Calculated properties

HSE06 ΔSCF on r2SCAN+rVV10 geometries predicts that an I atom (in H2ISi; bonded to Si, and to Si of the surface) of reacted SiH2I2 (split into H2ISi (on N and Si) and I (on Si)) on bare (0001) face of beta-Si3N4 (coverage 0.67 per nm²) (remark: its lab check passed, but had no case like this; the surface is metastable, as it has a lower form; other products may be lower) has an I 3d5/2 BE (vs. E_vac of the adsorbate-free surface, one-point calibration to experiment) of 626.58 eV.

r2SCAN ΔSCF on r2SCAN+rVV10 geometries gives an I atom (bonded to Ti of the surface) of reacted SiI4 (split into I3Si (on Ti) and I (on Ti)) on clean TiN(100) (coverage 0.86 per nm²) (remark: its lab check passed, but had no case like this; other products may be lower) an I 3d5/2 BE (vs. EF, one-point calibration to experiment) of 618.94 eV.